Calculations on ordered Ba₂Se₀.₅S₂.₅ [Cm, no. 8] with r2SCAN meta-GGA yield a conduction-band effective mass of 0.51 mₑ.
With DFT (PBEsol), we obtain for AlNbO₄ [F4̄3m, no. 216] a conduction-band effective mass of 2.28 mₑ.
With r2SCAN meta-GGA, we obtain for As₄Ba₃In₂ [C2/m, no. 12] a conduction-band effective mass of 0.30 mₑ.
Calculations on AlAs₅Ga₂Sc₂ [I4̄m2, no. 119] with HISS yield a conduction-band effective mass of 0.22 mₑ.
With DFT (PBEsol), we obtain for CuLiMgSe₄Sn [I4̄, no. 82] a conduction-band effective mass of 0.11 mₑ.
Calculations on BiNbO₆Sr₂ [C2/m, no. 12] with DFT (PBEsol) yield a conduction-band effective mass of 0.47 mₑ.
Calculations on CaINaTe [R3m, no. 160] with DFT-LDA yield a conduction-band effective mass of 0.24 mₑ.
Calculations on GaHfLiPt [F4̄3m, no. 216] with WC yield a conduction-band effective mass of 1.68 mₑ.